First-principles data

We ran RPBE//r2SCAN+rVV10 on the etch step CCl4(g) → CCl3 (on 1 Si) + Cl (on 1 Si) (CCl4 breaking its C-Cl bond) on bare Si(111), with adatoms and rest atoms (2×2) (1.54 nm² cell) (remark: not checked against measurements) and found that its ΔE_ads before reaction (negative if bound) is 0.21 eV and its reaction energy from the separated reactants to the product is -2.79 eV.
When Pd in place of one Ni atom in the top plane of the ferromagnetic Ni(111) surface is calculated with rev-vdW-DF2, the signed vertical distance of Pd above the clean slab's top atoms is 0.20 Å, the off-site displacement of Pd is 0.20 Å, the nearest-neighbor Pd–Ni distance is 2.52 Å, the AIM atomic charge q_Pd is -0.30 e, the change in slab magnetic moment is -0.4 Bohr magnetons and the Δr_max (host atoms) is 0.04 Å.
When the gas-phase ion-pair formation e⁻ + HfBr(NMe2)2 → HfBr(NMe2)⁻ + NMe2⁺ (rearranged) + e⁻ is calculated with B2GP-PLYP-D3(BJ)//ωB97X-D3(BJ) (remark: not checked against measurements), the Eth (thermochemical, 0 K) is 9.04 eV.
When a Ga atom (bonded to 5 O; 3.92 Å from the defect) at an O vacancy (charge +2; the missing O was bonded to 2 In and 1 Ga; nearest metals In at 2.3 Å, Ga at 2.3 Å, In at 2.4 Å, Ga at 3.2 Å and In at 3.4 Å) in amorphous InGaO_x (In/Ga = 3/1) is calculated with HSE06 on r2SCAN geometries (remark: such values missed their lab check; a learned potential made the glass; includes a lasting rearrangement of the glass; the sign means little, as η is near 1), the ⁷¹Ga C_Q is 10.6 MHz.
We ran HSE06 on nitrogen vacancy (V_N) close to the interface between amorphous Al2O3 and amorphous Si3N4 (interface 2, depth 4.1 Å into a-Si3N4, 2 silicon neighbors) (remark: one site in one model) and found that its net magnetic moment (spin only) in charge state -1 is 0.00 Bohr magnetons and its closest Si–Si distance across the vacancy at charge -1 is 2.55 Å.
When the reaction O2* → 2 O* on Ir(211) precovered with 9.1 O per nm² (1.09 nm² cell) is calculated with r2SCAN+rVV10//rev-vdW-DF2 (remark: not checked against measurements; the layer rearranges into a higher form than its reference, and a lower one may exist; the layer has a lower arrangement that the search missed; the search may have missed a lower arrangement of the layer), the reaction energy for separately adsorbed reactants and products is -1.35 eV.
When gaseous Al(C5H15N2Si)3 (C5H15N2Si has SMILES CN(C)[N-][Si](C)(C)C) (of the crystal in space group P-1, Z = 4 (primitive cell), hypothetical packing adopted from the In analogue) is calculated with rev-vdW-DF2, the magnitude of the molecular dipole is 1.88 D and the mean distance between bonded aluminum and nitrogen atoms is 1.830 Å.
We ran HSE06 ΔSCF on r2SCAN+rVV10 geometries on a C atom (bonded to H, 2 C and Hf; one of 8 alike) of intact adsorbed Hf(MeCp)2Me(OMe) on hydroxylated monoclinic HfO2(-111), with 2.3 terminal OH and 2.3 bridging OH per nm² (coverage 0.76 per nm²) (remark: not checked against measurements) and found that its core-level C 1s binding-energy shift (relative to C bonded to H, 2 C and Hf in gaseous Hf(MeCp)2Me(OMe), a mean over 8 such atoms) is -0.25 eV.
When the (Ga_{Si} + As_{Si}) complex in α-quartz O2Si in P3_221, no. 154 (defect charge -1, electron spin 1/2, point symmetry ~C1) is calculated with DD-PBE0 on HSE06 geometries (remark: this charge is never the stable one), the N↑ − N↓ summed over all As atoms is 0.39 electrons, the N↑ − N↓ summed over all Ga atoms is 0.01 electrons, the N↑ − N↓ summed over all O atoms is 0.60 electrons and the N↑ − N↓ summed over all Si atoms is 0.00 electrons.
When an O dangling bond (backed by one Si) with added H near the interface of SiO2 on Si(110) (model 2) (3.6 Å into the a-SiO2 from interface 2) is calculated with HISS (remark: one site in one model; a lower structure may be missing; the same calculation in HSE06 missed its lab check), the dissociation energy to release a free H atom with the Fermi level at the VBM of Si (positive if bound) is 5.50 eV, the hydrogen binding energy referenced to the free atom for a Fermi level in the middle of the silicon band gap (positive when bound) is 4.79 eV and the energy gained on binding a free hydrogen atom when the Fermi level lies at the conduction band minimum of silicon is 4.09 eV.
We ran HSE06-D3(BJ)//r2SCAN+rVV10 on the etch step (*Ge)(*GeH)2Ge• + C2F6(g) → (*Ge)(*GeH)2GeF + CF3(CF2)(g) (the dangling bond taking F from C2F6) on Ge(110), with one H on each top Ge atom (1.36 nm² cell) (remark: its k-points omit Γ, so the gap may be too wide) and found that its lowest unoccupied orbital energy ε_LUMO of the slab relative to E_vac (post-step, any volatile product removed) is -2.89 eV.
When nitrogen vacancy near the interface of (0001)-oriented GaN with HfO2 (1.5 Å into the GaN from interface 1, the Ga face, (0001), of GaN against HfO2, at a site bonded to 4 Ga, Fermi level at the VBM of GaN, against N2 molecules) is calculated with HSE06 (remark: one site in one model; not checked against measurements), the E_f (q = 0) is 3.89 eV and the E_f (q = -1) is 6.53 eV.